Calculated properties

| formula | system | functional | remark | infrared intensity (per cell, summed over both in-plane directions) [km/mol] |
|---|---|---|---|---|
| alpha-cristobalite SiO2 (101) surface carrying 4.9 × 10¹⁴ single silanols/cm² | band of the Ga-O stretch of O bonded to Ga and Hf (mixed with the bend of OH bonded to Hf; the lower in wavenumber of 2 such; 2 modes per cell) at the reacting site after the step Hf-O-H* + GaMe3 → Hf-O-GaMe2* + CH4 (earlier: HfCl4 binds at O-H and loses Cl as HCl, then H2O replaces the grafted group's Cl with OH, releasing HCl (three times)), 1.6 nm² supercell | DFT (PBEsol) | not checked against measurements; the product may have lower forms; less sure, as it couples to atoms that were held; rough, from few k-points | 350 |